Simulation summary

non-crystalline SiCN hydrogenated to 21 at.% H (cell formula Si<sub>46</sub>N<sub>32</sub>C<sub>26</sub>H<sub>28</sub>), reaction Si-H + HCl → Si-Cl + H2 of one molecule with one Si-H bond, at one 1.49 Å bond picked for a low transition state and for a low product, with the attacked Si bonded to 1 H, 2 N and 1 C, and the leaving H to 1 Si; rev-vdW-DF2 on r2SCAN+rVV10 geometries (remark: the same calculation in r2SCAN+rVV10 missed its lab check on reaction energies; the glass is a bond-switching model; this glass's gap and easiest reactions may be those of defects); reaction energy (from the free gas and the empty glass, with the by-product removed to the gas, negative if favourable): -1.15 eV